{"formula": "Ba2Zn5Sn", "sg": "Cmcm", "xc": "r2SCAN", "ħω_p [eV]": 2.48, "Fermi-surface rms average of vF [×10⁵ m/s]": 3.23, "product of electrical resistivity ρ and carrier mean free path λ [×10⁻¹⁶ Ω m²]": 29.2, "ħω_p,min [eV]": 2.15, "maximum plasma energy ħω_p [eV]": 2.85, "resistivity scaling figure of merit ρλ for the best axis [×10⁻¹⁶ Ω m²]": 23.0}
{"formula": "Ca2ZnGa3", "sg": "Cm", "xc": "r2SCAN", "ħω_p [eV]": 3.79, "Fermi-surface rms average of vF [×10⁵ m/s]": 6.11, "product of electrical resistivity ρ and carrier mean free path λ [×10⁻¹⁶ Ω m²]": 22.2, "ħω_p,min [eV]": 3.27, "maximum plasma energy ħω_p [eV]": 4.26, "resistivity scaling figure of merit ρλ for the best axis [×10⁻¹⁶ Ω m²]": 19.0}
{"formula": "Ba2Mg3Ag2", "sg": "C2/m", "xc": "r2SCAN", "ħω_p [eV]": 3.67, "Fermi-surface rms average of vF [×10⁵ m/s]": 5.14, "product of electrical resistivity ρ and carrier mean free path λ [×10⁻¹⁶ Ω m²]": 20.4, "ħω_p,min [eV]": 3.01, "maximum plasma energy ħω_p [eV]": 3.97, "resistivity scaling figure of merit ρλ for the best axis [×10⁻¹⁶ Ω m²]": 16.8}
{"formula": "Zr6AlSn", "sg": "P-6m2", "xc": "r2SCAN", "ħω_p [eV]": 2.72, "Fermi-surface rms average of vF [×10⁵ m/s]": 3.26, "product of electrical resistivity ρ and carrier mean free path λ [×10⁻¹⁶ Ω m²]": 23.5, "ħω_p,min [eV]": 2.15, "maximum plasma energy ħω_p [eV]": 3.60, "resistivity scaling figure of merit ρλ for the best axis [×10⁻¹⁶ Ω m²]": 13.2}
{"formula": "La4CoN", "sg": "C2/m", "xc": "r2SCAN+rVV10", "ħω_p [eV]": 2.23, "Fermi-surface rms average of vF [×10⁵ m/s]": 2.71, "product of electrical resistivity ρ and carrier mean free path λ [×10⁻¹⁶ Ω m²]": 29.0, "ħω_p,min [eV]": 1.91, "maximum plasma energy ħω_p [eV]": 2.53, "resistivity scaling figure of merit ρλ for the best axis [×10⁻¹⁶ Ω m²]": 23.3}
{"formula": "perovskite CaRhO3", "sg": "Pnma", "xc": "r2SCAN", "ħω_p [eV]": 1.66, "Fermi-surface rms average of vF [×10⁵ m/s]": 1.84, "product of electrical resistivity ρ and carrier mean free path λ [×10⁻¹⁶ Ω m²]": 37.0, "ħω_p,min [eV]": 1.57, "maximum plasma energy ħω_p [eV]": 1.71, "resistivity scaling figure of merit ρλ for the best axis [×10⁻¹⁶ Ω m²]": 34.2}
{"formula": "Sc4Ir3Al", "sg": "P4/mmm", "xc": "r2SCAN", "ħω_p [eV]": 3.46, "Fermi-surface rms average of vF [×10⁵ m/s]": 4.75, "product of electrical resistivity ρ and carrier mean free path λ [×10⁻¹⁶ Ω m²]": 22.1, "ħω_p,min [eV]": 2.76, "maximum plasma energy ħω_p [eV]": 3.76, "resistivity scaling figure of merit ρλ for the best axis [×10⁻¹⁶ Ω m²]": 19.0}
{"formula": "Y4AuGa3", "sg": "Pmm2", "xc": "r2SCAN", "ħω_p [eV]": 2.70, "Fermi-surface rms average of vF [×10⁵ m/s]": 3.40, "product of electrical resistivity ρ and carrier mean free path λ [×10⁻¹⁶ Ω m²]": 25.0, "ħω_p,min [eV]": 1.44, "maximum plasma energy ħω_p [eV]": 3.62, "resistivity scaling figure of merit ρλ for the best axis [×10⁻¹⁶ Ω m²]": 14.7}
{"formula": "Ni12ZnB5", "sg": "Immm", "xc": "r2SCAN", "ħω_p [eV]": 2.32, "Fermi-surface rms average of vF [×10⁵ m/s]": 2.07, "product of electrical resistivity ρ and carrier mean free path λ [×10⁻¹⁶ Ω m²]": 20.8, "ħω_p,min [eV]": 2.05, "maximum plasma energy ħω_p [eV]": 2.52, "resistivity scaling figure of merit ρλ for the best axis [×10⁻¹⁶ Ω m²]": 18.0}
{"formula": "Nb5S4", "sg": "I4/m", "xc": "r2SCAN", "ħω_p [eV]": 3.10, "Fermi-surface rms average of vF [×10⁵ m/s]": 3.46, "product of electrical resistivity ρ and carrier mean free path λ [×10⁻¹⁶ Ω m²]": 20.8, "ħω_p,min [eV]": 2.58, "maximum plasma energy ħω_p [eV]": 3.94, "resistivity scaling figure of merit ρλ for the best axis [×10⁻¹⁶ Ω m²]": 13.5}
{"formula": "MgAu2Zn", "sg": "Fm-3m", "xc": "r2SCAN", "ħω_p [eV]": 8.84, "Fermi-surface rms average of vF [×10⁵ m/s]": 14.4, "product of electrical resistivity ρ and carrier mean free path λ [×10⁻¹⁶ Ω m²]": 9.14}
{"formula": "Ca2PdZn2P3", "sg": "P6_3/mmc", "xc": "r2SCAN", "ħω_p [eV]": 3.13, "Fermi-surface rms average of vF [×10⁵ m/s]": 6.24, "product of electrical resistivity ρ and carrier mean free path λ [×10⁻¹⁶ Ω m²]": 39.5, "ħω_p,min [eV]": 0.37, "maximum plasma energy ħω_p [eV]": 3.82, "resistivity scaling figure of merit ρλ for the best axis [×10⁻¹⁶ Ω m²]": 26.5}
{"formula": "Ba6PtAu5", "sg": "Cmmm", "xc": "r2SCAN", "ħω_p [eV]": 4.54, "Fermi-surface rms average of vF [×10⁵ m/s]": 5.76, "product of electrical resistivity ρ and carrier mean free path λ [×10⁻¹⁶ Ω m²]": 14.8, "ħω_p,min [eV]": 4.41, "maximum plasma energy ħω_p [eV]": 4.65, "resistivity scaling figure of merit ρλ for the best axis [×10⁻¹⁶ Ω m²]": 14.1}
{"formula": "ZrRhAl", "sg": "P-62m", "xc": "r2SCAN", "ħω_p [eV]": 3.33, "Fermi-surface rms average of vF [×10⁵ m/s]": 3.66, "product of electrical resistivity ρ and carrier mean free path λ [×10⁻¹⁶ Ω m²]": 18.0, "ħω_p,min [eV]": 2.50, "maximum plasma energy ħω_p [eV]": 4.56, "resistivity scaling figure of merit ρλ for the best axis [×10⁻¹⁶ Ω m²]": 10.6}
{"formula": "PtCu2Al6", "sg": "Immm", "xc": "r2SCAN", "ħω_p [eV]": 7.28, "Fermi-surface rms average of vF [×10⁵ m/s]": 10.3, "product of electrical resistivity ρ and carrier mean free path λ [×10⁻¹⁶ Ω m²]": 9.92, "ħω_p,min [eV]": 6.99, "maximum plasma energy ħω_p [eV]": 7.64, "resistivity scaling figure of merit ρλ for the best axis [×10⁻¹⁶ Ω m²]": 8.92}
{"formula": "NbRu2P12", "sg": "C2/c", "xc": "r2SCAN", "ħω_p [eV]": 1.57, "Fermi-surface rms average of vF [×10⁵ m/s]": 2.58, "product of electrical resistivity ρ and carrier mean free path λ [×10⁻¹⁶ Ω m²]": 56.3, "ħω_p,min [eV]": 1.35, "maximum plasma energy ħω_p [eV]": 1.73, "resistivity scaling figure of merit ρλ for the best axis [×10⁻¹⁶ Ω m²]": 41.6}
{"formula": "AgAuZn14", "sg": "Amm2", "xc": "r2SCAN", "ħω_p [eV]": 7.05, "Fermi-surface rms average of vF [×10⁵ m/s]": 11.5, "product of electrical resistivity ρ and carrier mean free path λ [×10⁻¹⁶ Ω m²]": 12.3, "ħω_p,min [eV]": 6.91, "maximum plasma energy ħω_p [eV]": 7.26, "resistivity scaling figure of merit ρλ for the best axis [×10⁻¹⁶ Ω m²]": 11.6}
{"formula": "La6Zn2C", "sg": "P2_1/c", "xc": "r2SCAN", "ħω_p [eV]": 1.61, "Fermi-surface rms average of vF [×10⁵ m/s]": 1.98, "product of electrical resistivity ρ and carrier mean free path λ [×10⁻¹⁶ Ω m²]": 40.9, "ħω_p,min [eV]": 1.47, "maximum plasma energy ħω_p [eV]": 1.78, "resistivity scaling figure of merit ρλ for the best axis [×10⁻¹⁶ Ω m²]": 33.7}
{"formula": "Na4Ag", "sg": "I4_1/a", "xc": "r2SCAN", "ħω_p [eV]": 4.14, "Fermi-surface rms average of vF [×10⁵ m/s]": 7.40, "product of electrical resistivity ρ and carrier mean free path λ [×10⁻¹⁶ Ω m²]": 21.8, "ħω_p,min [eV]": 4.12, "maximum plasma energy ħω_p [eV]": 4.17, "resistivity scaling figure of merit ρλ for the best axis [×10⁻¹⁶ Ω m²]": 21.7}
{"formula": "costibite CoSbS", "sg": "Pmn21", "xc": "r2SCAN", "ħω_p [eV]": 0.40, "Fermi-surface rms average of vF [×10⁵ m/s]": 1.68, "product of electrical resistivity ρ and carrier mean free path λ [×10⁻¹⁶ Ω m²]": 542, "ħω_p,min [eV]": 0.34, "maximum plasma energy ħω_p [eV]": 0.47, "resistivity scaling figure of merit ρλ for the best axis [×10⁻¹⁶ Ω m²]": 432}
{"formula": "Ba2Pt6AlP", "sg": "R-3m", "xc": "r2SCAN", "ħω_p [eV]": 2.11, "Fermi-surface rms average of vF [×10⁵ m/s]": 3.41, "product of electrical resistivity ρ and carrier mean free path λ [×10⁻¹⁶ Ω m²]": 44.8, "ħω_p,min [eV]": 1.01, "maximum plasma energy ħω_p [eV]": 2.48, "resistivity scaling figure of merit ρλ for the best axis [×10⁻¹⁶ Ω m²]": 32.2}
{"formula": "Cr2FeRhN", "sg": "Pmm2", "xc": "r2SCAN", "ħω_p [eV]": 2.97, "Fermi-surface rms average of vF [×10⁵ m/s]": 2.52, "product of electrical resistivity ρ and carrier mean free path λ [×10⁻¹⁶ Ω m²]": 15.5, "ħω_p,min [eV]": 2.35, "maximum plasma energy ħω_p [eV]": 3.31, "resistivity scaling figure of merit ρλ for the best axis [×10⁻¹⁶ Ω m²]": 11.1}
{"formula": "CaMg2Al9", "sg": "R-3m", "xc": "r2SCAN", "ħω_p [eV]": 6.11, "Fermi-surface rms average of vF [×10⁵ m/s]": 8.09, "product of electrical resistivity ρ and carrier mean free path λ [×10⁻¹⁶ Ω m²]": 11.5, "ħω_p,min [eV]": 5.87, "maximum plasma energy ħω_p [eV]": 6.55, "resistivity scaling figure of merit ρλ for the best axis [×10⁻¹⁶ Ω m²]": 10.2}
{"formula": "Mn2TiGa", "sg": "Fm-3m", "xc": "r2SCAN", "ħω_p [eV]": 5.27, "Fermi-surface rms average of vF [×10⁵ m/s]": 4.70, "product of electrical resistivity ρ and carrier mean free path λ [×10⁻¹⁶ Ω m²]": 8.87, "spin polarization of the current [%]": 36}